DFT results

r²SCAN+D3(BJ)-ATM predicts that Sr4ZnCdSi4O2S12 in #81 (+1% uniaxial strain parallel to [100]) has a mean electron effective mass of 0.40 m_e.